Calculated properties

| formula | case | method | remark | result |
|---|---|---|---|---|
| aqueous oxidation of the Ge-H bond of GeH(GeH3)2-H (a cluster model of germanium) by H2O2 with HCl | 3 further explicit waters, etchant at 1 mol/L, its parts already together, one-step oxidation | r2SCAN-D4/SMD//B3LYP-D4 | this method missed its lab check | Gibbs energy of the reactant complex relative to the separated reactants (25 °C) 27.5 kJ/mol; Gibbs energy of the transition state relative to the separated reactants (Ge-O forms, H-O forms, Ge-H breaks and O-O breaks, 25 °C) 74.1 kJ/mol; Gibbs energy of the product complex relative to the separated reactants (25 °C) -354.1 kJ/mol |
| wet-etch step in which aqueous HF2⁻ breaks the Ge-Si bond of the SiGe cluster model GeH3-SiH3 | 3 further explicit waters, etchant at 1 mol/L, direct path with no adduct | LC-ωPBE-D3(BJ)/SMD//B3LYP-D4 | this method missed its lab check | Gibbs energy of the reactant complex relative to the separated reactants (25 °C) 26.7 kJ/mol; Gibbs energy of the transition state relative to the separated reactants (Ge-F forms, Ge-Si breaks and H transfer, 25 °C) 175.8 kJ/mol; Gibbs energy of the product complex relative to the separated reactants (25 °C) 24.0 kJ/mol |
| Si–Cl cleavage of SiCl(OH)2-Cl by F⁻ (in water) | 3 further explicit waters, etchant at 1 mol/L, associative path | DLPNO-CCSD(T)/CBS//B3LYP-D4 plus ωB97M-V/SMD solvation | this method missed its lab check | Gibbs energy of the reactant complex relative to the separated reactants (25 °C) 6.2 kJ/mol; Gibbs energy of the first transition state relative to the separated reactants (Si-F forms, 25 °C) 35.3 kJ/mol; Gibbs energy of the intermediate relative to the separated reactants (adduct, 25 °C) -28.3 kJ/mol; Gibbs energy of the second transition state relative to the separated reactants (Si-Cl breaks, 25 °C) -22.8 kJ/mol; Gibbs energy of the product complex relative to the separated reactants (25 °C) -75.3 kJ/mol |
| H3O⁺-mediated Hf–O bond hydrolysis in Hf(OH)3–OHf(OH)3 (HfO2 cluster model) in aqueous solution | no further explicit waters, etchant at 1 mol/L, hydrolysis | ωB97M-V/SMD//B3LYP-D4 | this method missed its lab check; includes the metal's uptake of water; the metal may hold too few waters; with so few waters the separated reactants lie too high, so the etchant seems too reactive; forms with a further bridge, which can be much lower, were left out | Gibbs energy of the reactant complex relative to the separated reactants (25 °C) -92.6 kJ/mol; Gibbs energy of the transition state relative to the separated reactants (Hf-O breaks, 25 °C) -25.6 kJ/mol; Gibbs energy of the product complex relative to the separated reactants (25 °C) -29.2 kJ/mol |
| aqueous cleavage of the Si-C bond of Si(OH)3-C≡CH (a cluster model of a low-k film, as made or after a plasma) by OH⁻ | 3 further explicit waters, etchant at 1 mol/L, associative path | ωB97M-V/SMD//B3LYP-D4 | this method missed its lab check | Gibbs energy of the reactant complex relative to the separated reactants (25 °C) -21.1 kJ/mol; Gibbs energy of the first transition state relative to the separated reactants (Si-O forms and H transfer, 25 °C) 34.1 kJ/mol; Gibbs energy of the intermediate relative to the separated reactants (adduct, 25 °C) -4.1 kJ/mol; Gibbs energy of the second transition state relative to the separated reactants (Si-C breaks and H transfer, 25 °C) 14.7 kJ/mol; Gibbs energy of the product complex relative to the separated reactants (25 °C) -69.7 kJ/mol |
| aqueous-phase scission of the silicon–germanium bond in SiF3-GeH3 (a molecular model for SiGe) by the F⁻ ion | 3 further explicit waters, etchant at 1 mol/L, associative path | PBE0-D3(BJ)/SMD//B3LYP-D4 | this method missed its lab check | Gibbs energy of the reactant complex relative to the separated reactants (25 °C) 37.8 kJ/mol; Gibbs energy of the first intermediate relative to the separated reactants (adduct, 25 °C) -17.6 kJ/mol; Gibbs energy of the second transition state relative to the separated reactants (Si-O forms, 25 °C) 6.8 kJ/mol; Gibbs energy of the second intermediate relative to the separated reactants (adduct, 25 °C) -3.8 kJ/mol; Gibbs energy of the third transition state relative to the separated reactants (Si-Ge breaks, 25 °C) 38.2 kJ/mol; Gibbs energy of the third intermediate relative to the separated reactants (with the bond broken and a new group on the center, 25 °C) 8.2 kJ/mol |
| splitting of the Si–Br bond in SiH(SiH3)2–Br (a cluster mimicking Si after halogen-based etching) on reaction with HF under aqueous conditions | 3 further explicit waters, etchant at 1 mol/L, direct path with no adduct | ωB97M-V/C-PCM//B3LYP-D4 | this method missed its lab check | Gibbs energy of the reactant complex relative to the separated reactants (25 °C) 30.9 kJ/mol; Gibbs energy of the product complex relative to the separated reactants (25 °C) -10.0 kJ/mol |
| aqueous GaCl2(H2O)-SbH2 + HCl reaction (Ga–Sb cleavage, GaSb cluster model) | 3 further explicit waters, etchant at 1 mol/L, its parts already together, a path on which the metal first binds the new group | ωB97M-V/SMD//B3LYP-D4 | this method missed its lab check; includes the metal's uptake of water; the metal may hold too few waters | Gibbs energy of the reactant complex relative to the separated reactants (25 °C) 8.1 kJ/mol; Gibbs energy of the first transition state relative to the separated reactants (Ga-Cl forms and Ga-O breaks, 25 °C) 37.1 kJ/mol; Gibbs energy of the first intermediate relative to the separated reactants (with the bond whole and a new group other than water on the metal, 25 °C) -12.1 kJ/mol; Gibbs energy of the second transition state relative to the separated reactants (H transfer, 25 °C) 58.3 kJ/mol; Gibbs energy of the second intermediate relative to the separated reactants (with the bond whole and a new group other than water on the metal, 25 °C) 26.0 kJ/mol; Gibbs energy of the third transition state relative to the separated reactants (Ga-Sb breaks, 25 °C) 41.8 kJ/mol |
| the aqueous cleavage of the Si-N bond of Si(OSi(OH)3)(OH)2-NHSiH3 (a cluster model of nitride with silica on it) by HF2⁻ | 3 further explicit waters, etchant at 1 mol/L, associative path | r2SCAN-D4/SMD//B3LYP-D4 | this method missed its lab check | Gibbs energy of the reactant complex relative to the separated reactants (25 °C) -9.7 kJ/mol; Gibbs energy of the first transition state relative to the separated reactants (Si-F forms, 25 °C) 28.8 kJ/mol; Gibbs energy of the first intermediate relative to the separated reactants (adduct, 25 °C) 5.8 kJ/mol; Gibbs energy of the second transition state relative to the separated reactants (2 H transfers, 25 °C) 22.4 kJ/mol; Gibbs energy of the second intermediate relative to the separated reactants (adduct, 25 °C) -26.9 kJ/mol; Gibbs energy of the third transition state relative to the separated reactants (Si-N breaks, 25 °C) -15.3 kJ/mol |
| the aqueous cleavage of the Si-As bond of Si(OH)3-AsH2 (a cluster model of arsenic-doped silicon) by HF2⁻ | 3 further explicit waters, etchant at 1 mol/L, associative path | ωB97M-V/C-PCM//B3LYP-D4 | this method missed its lab check | Gibbs energy of the reactant complex relative to the separated reactants (25 °C) 6.6 kJ/mol; Gibbs energy of the first transition state relative to the separated reactants (Si-F forms, 25 °C) 62.1 kJ/mol; Gibbs energy of the first intermediate relative to the separated reactants (adduct, 25 °C) 27.8 kJ/mol; Gibbs energy of the second intermediate relative to the separated reactants (with the bond broken and a new group on the center, 25 °C) 5.9 kJ/mol; Gibbs energy of the product complex relative to the separated reactants (25 °C) -84.2 kJ/mol |
| reaction Si(OH)3-SiH3 + HF (Si-Si cleavage, aqueous, Si cluster model) | 2 further explicit waters, etchant at 1 mol/L, associative path | PBE0-D3(BJ)/SMD//B3LYP-D4 | this method missed its lab check | Gibbs energy of the reactant complex relative to the separated reactants (25 °C) 14.8 kJ/mol; Gibbs energy of the first transition state relative to the separated reactants (Si-F forms and 2 H transfers, 25 °C) 57.0 kJ/mol; Gibbs energy of the intermediate relative to the separated reactants (adduct, 25 °C) 50.4 kJ/mol; Gibbs energy of the second transition state relative to the separated reactants (Si-Si breaks and 2 H transfers, 25 °C) 85.4 kJ/mol; Gibbs energy of the product complex relative to the separated reactants (25 °C) -100.0 kJ/mol |
| HF-induced Si–N scission of Si(OSiH3)3-NHSiH3 (SiON cluster model) in water | 3 further explicit waters, etchant at 1 mol/L, associative path | ωB97M-V/C-PCM//B3LYP-D4 | this method missed its lab check | Gibbs energy of the reactant complex relative to the separated reactants (25 °C) 35.0 kJ/mol; Gibbs energy of the first transition state relative to the separated reactants (Si-F forms and H transfer, 25 °C) 66.1 kJ/mol; Gibbs energy of the first intermediate relative to the separated reactants (adduct, 25 °C) 63.1 kJ/mol; Gibbs energy of the second transition state relative to the separated reactants (H transfer, 25 °C) 61.2 kJ/mol; Gibbs energy of the second intermediate relative to the separated reactants (adduct, 25 °C) 0.8 kJ/mol; Gibbs energy of the third transition state relative to the separated reactants (Si-N breaks, 25 °C) 16.9 kJ/mol |
| Si-Si bond oxidation by Br2 in water (silicon cluster model Si(SiH3)2(OH)-SiH3) | 3 further explicit waters, etchant at 1 mol/L, one-step oxidation | LC-ωPBE-D3(BJ)/SMD//B3LYP-D4 | this method missed its lab check; a structure keeps a stray imaginary mode | Gibbs energy of the reactant complex relative to the separated reactants (25 °C) 20.3 kJ/mol |
| wet-etch step in which aqueous HF2⁻ breaks the Ge-Si bond of the SiGe cluster model GeH(GeH3)2-SiH3 | 3 further explicit waters, etchant at 1 mol/L, direct path with no adduct | LC-ωPBE-D3(BJ)/SMD//B3LYP-D4 | this method missed its lab check | Gibbs energy of the reactant complex relative to the separated reactants (25 °C) 31.1 kJ/mol; Gibbs energy of the intermediate relative to the separated reactants (with the bond broken and a new group on the center, 25 °C) 193.1 kJ/mol; Gibbs energy of the second transition state relative to the separated reactants (Ge-O forms and 2 H transfers, 25 °C) 193.3 kJ/mol; Gibbs energy of the product complex relative to the separated reactants (25 °C) 41.4 kJ/mol |
| aqueous Ti(OH)2F-OTi(OH)3 + HCl reaction (Ti–O cleavage, TiO2 cluster model) | 3 further explicit waters, etchant at 1 mol/L, its parts already together, a path on which the metal first binds the new group | PBE0-D3(BJ)/SMD//B3LYP-D4 | this method missed its lab check; includes the metal's uptake of water; the metal may hold too few waters; forms with a further bridge, which can be much lower, were left out | Gibbs energy of the reactant complex relative to the separated reactants (25 °C) -18.3 kJ/mol; Gibbs energy of the first transition state relative to the separated reactants (Ti-Cl forms, 25 °C) 4.8 kJ/mol; Gibbs energy of the first intermediate relative to the separated reactants (with the bond whole and a new group other than water on the metal, 25 °C) -20.0 kJ/mol; Gibbs energy of the second transition state relative to the separated reactants (H transfer, 25 °C) 4.1 kJ/mol; Gibbs energy of the second intermediate relative to the separated reactants (with the bond whole and a new group other than water on the metal, 25 °C) 2.3 kJ/mol; Gibbs energy of the third transition state relative to the separated reactants (Ti-O breaks, 25 °C) 13.8 kJ/mol |
| F⁻-induced Si–Si bond scission in the silicon model cluster SiH2F–SiH3 in water | 3 further explicit waters, etchant at 1 mol/L, associative path | ωB97M-V/SMD//B3LYP-D4 | this method missed its lab check | Gibbs energy of the reactant complex relative to the separated reactants (25 °C) 24.8 kJ/mol; Gibbs energy of the first intermediate relative to the separated reactants (adduct, 25 °C) -2.3 kJ/mol; Gibbs energy of the second transition state relative to the separated reactants (Si-Si breaks, 25 °C) 54.3 kJ/mol; Gibbs energy of the second intermediate relative to the separated reactants (with the bond broken and a new group on the center, 25 °C) 46.6 kJ/mol; Gibbs energy of the third intermediate relative to the separated reactants (with the bond broken and a new group on the center, 25 °C) 43.1 kJ/mol; Gibbs energy of the fourth transition state relative to the separated reactants (2 H transfers, 25 °C) 48.4 kJ/mol |
| aqueous cleavage of the Si-O bond of SiH-O at a corner of the cage Si4O6, whose other corners bear H (a cluster model of hydrogen silsesquioxane) by HF2⁻ | 3 further explicit waters, etchant at 1 mol/L, associative path | ωB97M-V/SMD//B3LYP-D4 | this method missed its lab check | Gibbs energy of the reactant complex relative to the separated reactants (25 °C) 29.5 kJ/mol; Gibbs energy of the intermediate relative to the separated reactants (adduct, 25 °C) 2.1 kJ/mol; Gibbs energy of the second transition state relative to the separated reactants (Si-O breaks, 25 °C) 10.4 kJ/mol; Gibbs energy of the product complex relative to the separated reactants (25 °C) -72.5 kJ/mol |
| aqueous-phase silicon–nitrogen bond hydrolysis assisted by HF in silicon nitride modeled as the Si(OH)3-NH2 cluster | 3 further explicit waters, etchant at 1 mol/L, associative path | ωB97M-V/C-PCM//B3LYP-D4 | this method missed its lab check | Gibbs energy of the reactant complex relative to the separated reactants (25 °C) 4.3 kJ/mol; Gibbs energy of the first transition state relative to the separated reactants (Si-O forms, 25 °C) 13.6 kJ/mol; Gibbs energy of the intermediate relative to the separated reactants (adduct, 25 °C) -1.8 kJ/mol; Gibbs energy of the second transition state relative to the separated reactants (Si-N breaks and H transfer, 25 °C) 5.6 kJ/mol; Gibbs energy of the product complex relative to the separated reactants (25 °C) -59.7 kJ/mol |
| GeF3-SnH3 + CH3C(O)OOH reaction in water (Ge-Sn bond oxidation, cluster model of GeSn) | 3 further explicit waters, etchant at 1 mol/L, multistep oxidation | r2SCAN-D4/SMD//B3LYP-D4 | this method missed its lab check | Gibbs energy of the reactant complex relative to the separated reactants (25 °C) 24.0 kJ/mol; Gibbs energy of the first intermediate relative to the separated reactants (with the bond whole, 25 °C) 26.7 kJ/mol; Gibbs energy of the second transition state relative to the separated reactants (Sn-O forms, Ge-Sn breaks and H transfer, 25 °C) 68.1 kJ/mol; Gibbs energy of the second intermediate relative to the separated reactants (with the bond broken and nothing in its place, 25 °C) 24.6 kJ/mol; Gibbs energy of the third transition state relative to the separated reactants (H transfer, 25 °C) 58.8 kJ/mol; Gibbs energy of the third intermediate relative to the separated reactants (with the bond broken and nothing in its place, 25 °C) 24.2 kJ/mol |
| aqueous cleavage of the In-O bond of In(OH)2(H2O)-OZn(OH)(H2O)2 (a cluster model of an oxide of In, Ga, Zn or Sn, such as IGZO or ITO) by H3PO4 | 3 further explicit waters, etchant at 1 mol/L, a path on which the metal first binds the new group | ωB97M-V/C-PCM//B3LYP-D4 | this method missed its lab check; includes the metal's uptake of water; the metal may hold too few waters; forms with a further bridge, which can be much lower, were left out | Gibbs energy of the reactant complex relative to the separated reactants (25 °C) -26.9 kJ/mol; Gibbs energy of the first transition state relative to the separated reactants (In-O forms, 25 °C) -19.0 kJ/mol; Gibbs energy of the first intermediate relative to the separated reactants (with the bond whole and a new group other than water on the metal, 25 °C) -72.2 kJ/mol; Gibbs energy of the second intermediate relative to the separated reactants (with the bond whole and a new group other than water on the metal, 25 °C) -42.6 kJ/mol; Gibbs energy of the third transition state relative to the separated reactants (In-O breaks, 25 °C) -33.1 kJ/mol; Gibbs energy of the product complex relative to the separated reactants (25 °C) -45.5 kJ/mol |
| aqueous-phase oxidation of Si(GeH3)2(OH)-GeH3 (a model cluster for SiGe) with H2O2 at the Si-Ge bond | 3 further explicit waters, etchant at 1 mol/L, multistep oxidation | ωB97M-V/C-PCM//B3LYP-D4 | this method missed its lab check | Gibbs energy of the reactant complex relative to the separated reactants (25 °C) 29.1 kJ/mol; Gibbs energy of the first intermediate relative to the separated reactants (adduct, 25 °C) 83.4 kJ/mol; Gibbs energy of the second transition state relative to the separated reactants (H transfer, 25 °C) 89.5 kJ/mol; Gibbs energy of the second intermediate relative to the separated reactants (adduct, 25 °C) 71.2 kJ/mol; Gibbs energy of the third transition state relative to the separated reactants (Ge-O forms, Si-Ge breaks, O-O breaks and 3 H transfers, 25 °C) 89.3 kJ/mol; Gibbs energy of the product complex relative to the separated reactants (25 °C) -423.0 kJ/mol |
| wet-etch step in which aqueous HF2⁻ breaks the Si-O bond of the SiO2 cluster model SiF3-OSi(OSiH3)3 | 3 further explicit waters, etchant at 1 mol/L, associative path | ωB97M-V/C-PCM//B3LYP-D4 | this method missed its lab check | Gibbs energy of the reactant complex relative to the separated reactants (25 °C) 30.5 kJ/mol; Gibbs energy of the first intermediate relative to the separated reactants (adduct, 25 °C) -23.3 kJ/mol; Gibbs energy of the second transition state relative to the separated reactants (Si-F forms and H transfer, 25 °C) -8.1 kJ/mol; Gibbs energy of the second intermediate relative to the separated reactants (adduct, 25 °C) -22.9 kJ/mol; Gibbs energy of the third intermediate relative to the separated reactants (adduct, 25 °C) -41.9 kJ/mol; Gibbs energy of the product complex relative to the separated reactants (25 °C) -42.0 kJ/mol |
| reaction SiH(SiH3)2-SiH3 + HF (Si-Si cleavage, aqueous, Si cluster model) | 3 further explicit waters, etchant at 1 mol/L, direct path with no adduct | DLPNO-CCSD(T)/CBS//B3LYP-D4 plus ωB97M-V/SMD solvation | this method missed its lab check | Gibbs energy of the reactant complex relative to the separated reactants (25 °C) 34.5 kJ/mol; Gibbs energy of the transition state relative to the separated reactants (Si-F forms, Si-Si breaks and 3 H transfers, 25 °C) 135.5 kJ/mol; Gibbs energy of the product complex relative to the separated reactants (25 °C) -30.1 kJ/mol |
| aqueous Ge(SiH3)F2-SiH3 + HF reaction (Ge–Si cleavage, SiGe cluster model) | 3 further explicit waters, etchant at 1 mol/L, direct path with no adduct | ωB97M-V/C-PCM//B3LYP-D4 | this method missed its lab check | Gibbs energy of the reactant complex relative to the separated reactants (25 °C) 16.5 kJ/mol; Gibbs energy of the transition state relative to the separated reactants (Ge-F forms, Ge-Si breaks and 3 H transfers, 25 °C) 168.4 kJ/mol; Gibbs energy of the product complex relative to the separated reactants (25 °C) -9.4 kJ/mol |